Task: estimate the r2SCAN+SOC result for conduction electrons in AgGaGeSe4 [I-4].
Answer: thermoelectric power at 300 K and a carrier density of 1e+18 cm⁻³ -309 μV/K, thermoelectric power at 300 K and a carrier density of 1e+19 cm⁻³ -136 μV/K, thermoelectric power at 300 K and a carrier density of 1e+20 cm⁻³ -76 μV/K and thermoelectric power at 300 K and a carrier density of 1e+21 cm⁻³ -49 μV/K

Q: What does r2SCAN+SOC give for p-type carriers in Nb2O5 [P21/m]?
A: The thermoelectric power at 300 K and a carrier density of 1e+18 cm⁻³ is 678 μV/K, the thermoelectric power at 300 K and a carrier density of 1e+19 cm⁻³ is 480 μV/K, the thermoelectric power at 300 K and a carrier density of 1e+20 cm⁻³ is 287 μV/K and the thermoelectric power at 300 K and a carrier density of 1e+21 cm⁻³ is 135 μV/K.

Task: estimate the r2SCAN+SOC result for conduction electrons in LiYS2 [R-3m].
Answer: thermoelectric power at 300 K and a carrier density of 1e+18 cm⁻³ -521 μV/K, thermoelectric power at 300 K and a carrier density of 1e+19 cm⁻³ -324 μV/K, thermoelectric power at 300 K and a carrier density of 1e+20 cm⁻³ -144 μV/K and thermoelectric power at 300 K and a carrier density of 1e+21 cm⁻³ -38 μV/K

Task: estimate the HSE06+SOC result for conduction electrons in Ag2S3 [Fdd2].
Answer: thermoelectric power at 300 K and a carrier density of 1e+18 cm⁻³ -523 μV/K, thermoelectric power at 300 K and a carrier density of 1e+19 cm⁻³ -328 μV/K, thermoelectric power at 300 K and a carrier density of 1e+20 cm⁻³ -158 μV/K and thermoelectric power at 300 K and a carrier density of 1e+21 cm⁻³ -60 μV/K